Calculated properties

crystal; case; functional; remark; result
OH-terminated α-quartz SiO2(0001) with 9.7 geminal OH groups per nm²; ordered monolayer of the silanetriol C6H3F5O3Si (O-H* + R-Si(OH)3 → O-Si(OH)2R* + H2O, R = pentafluorophenyl), 3.25 × 10¹⁴ molecules/cm², 2 per cell; rev-vdW-DF2; "the silanes aren't cross-linked; includes a rearrangement of the surface"; "avg. no. of bonds to substrate 1 per molecule; average adsorbate–substrate bond length d(Si–O) 1.64 angstrom"
bare Pt(111); ordered monolayer of the phosphonic acid C2H7O3P (R-PO(OH)2 → RPO3H* + ½ H2, R = ethyl), 3.75 molecules per nm², 1 per cell; rev-vdW-DF2; -; "avg. no. of bonds to substrate 2 per molecule; average adsorbate–substrate bond length d(O–Pt) 2.17 angstrom"
bare Ir(111); ordered monolayer of the thiol C6HF5S (R-SH → RS* + ½ H2, R = pentafluorophenyl), 3.14 molecules per nm², 2 per cell; rev-vdW-DF2; a ring has leant over, and binds through its carbons; "avg. no. of bonds to substrate 4.5 per molecule; average adsorbate–substrate bond length d(C–Ir) 2.14 angstrom; average adsorbate–substrate bond length d(S–Ir) 2.48 angstrom"
α-Al2O3 (surface orientation (1-102), no adsorbates); ordered monolayer of the carboxylic acid C7H6O2 (R-COOH → RCOO* + H*, R = phenyl, H* on a surface anion), 4.11 × 10¹⁴ molecules/cm², 2 per cell; rev-vdW-DF2; -; "avg. no. of bonds to substrate 2 per molecule; average adsorbate–substrate bond length d(O–Al) 1.91 angstrom"
bare Al(111); ordered monolayer of the phosphonic acid C6H7O3P (R-PO(OH)2 → RPO3* + H2, R = phenyl), 4.15 molecules per nm², 2 per cell; rev-vdW-DF2; -; "avg. no. of bonds to substrate 3 per molecule; average adsorbate–substrate bond length d(O–Al) 1.86 angstrom"
bare TiN(100); ordered monolayer of the carboxylic acid C8H8O2 (R-COOH → RCOO* + ½ H2, R = benzyl), 4.48 molecules per nm², 2 per cell; rev-vdW-DF2; -; "avg. no. of bonds to substrate 2 per molecule; average adsorbate–substrate bond length d(O–Ti) 2.07 angstrom"
bare RuAl(110); ordered monolayer of the phosphonic acid C7H9O3P (R-PO(OH)2 → RPO3H* + ½ H2, R = benzyl), 3.19 molecules per nm², 2 per cell; rev-vdW-DF2; r2SCAN+rVV10's magnetism here may be an artefact; "avg. no. of bonds to substrate 3 per molecule; average adsorbate–substrate bond length d(O–Al) 2.00 angstrom; average adsorbate–substrate bond length d(O–Ru) 2.29 angstrom"
bare AlN(10-10) surface; ordered monolayer of the thiol C6HF5S (R-SH → RS* + H*, R = pentafluorophenyl, H* on a surface anion), 2.59 × 10¹⁴ molecules/cm², 2 per cell; rev-vdW-DF2; -; "avg. no. of bonds to substrate 2 per molecule; average adsorbate–substrate bond length d(F–Al) 2.02 angstrom; average adsorbate–substrate bond length d(S–Al) 2.31 angstrom"
pristine m-HfO2(001); ordered monolayer of the phosphonic acid C7H9O3P (R-PO(OH)2 → RPO3H* + H*, R = benzyl, H* on a surface anion), 3.79 × 10¹⁴ molecules/cm², 2 per cell; rev-vdW-DF2; includes a rearrangement of the surface; "avg. no. of bonds to substrate 3 per molecule; average adsorbate–substrate bond length d(O–Hf) 2.29 angstrom"
clean Mo(110); ordered monolayer of the sulfonic acid C6H6O3S (R-SO3H → RSO3* + ½ H2, R = phenyl), 4.77 × 10¹⁴ molecules/cm², 2 per cell; rev-vdW-DF2; -; "avg. no. of bonds to substrate 3 per molecule; average adsorbate–substrate bond length d(O–Mo) 2.24 angstrom"